According to LAK on r²SCAN geometries, an O atom (neighbours In at 2.10 Å (which has 6 O), In at 2.15 Å (5 O), In at 2.27 Å (6 O), In at 2.28 Å (5 O); 2.4 Å from the defect) at interstitial H (charge -1; as H on metal; nearest metals In at 1.8 Å, In at 2.0 Å, Ga at 2.1 Å, In at 2.6 Å and In at 3.5 Å) in amorphous In-Ga-Zn oxide (In:Ga:Zn = 4:2:3) (remark: such values missed their lab check; a learned potential made the glass; usually not the lowest form at this charge) has a ¹⁷O QCC (C_Q) of -1.33 MHz and an asymmetry parameter η of the electric field gradient tensor of 0.81.